Computed values

crystal & system & functional & remark & ²H quadrupolar coupling constant (C_Q) [MHz] & quadrupolar asymmetry \\
\hline
amorphous mixed oxide of indium, gallium and zinc in the atomic proportions 4:2:3 & H atom (of a hydroxyl; nearest O at 0.973 and 2.15 Å; its O has Zn at 1.98 Å (which has 5 O), In at 2.23 Å (5 O), In at 2.38 Å (6 O)) at interstitial H (charge -1; as a hydroxyl; nearest metals Zn at 2.4 Å, In at 2.6 Å, In at 2.6 Å, In at 3.0 Å and In at 3.0 Å) & DFT (r2SCAN) & such values missed their lab check, which had only other elements; a learned potential made the glass; it may ionize in a larger cell; metals trap two of the electrons, and in HSE06 such forms are almost never as stable as charge +1; includes a lasting rearrangement of the glass & 0.278 & 0.07 \\
amorphous In-Zn oxide (In:Zn = 1:3) & H atom (of a hydroxyl; nearest O at 0.976 and 1.77 Å; its O has Zn at 2.09 Å (which has 4 O), In at 2.24 Å (6 O), In at 2.26 Å (6 O)) at interstitial H (charge -1; as a hydroxyl; nearest metals Zn at 2.2 Å, Zn at 2.3 Å, In at 2.5 Å, In at 2.6 Å and In at 2.6 Å) & DFT (r2SCAN) & such values missed their lab check, which had only other elements; a learned potential made the glass; it may ionize in a larger cell; metals trap two of the electrons, and in HSE06 such forms are almost never as stable as charge +1; includes a lasting rearrangement of the glass & 0.249 & 0.03 \\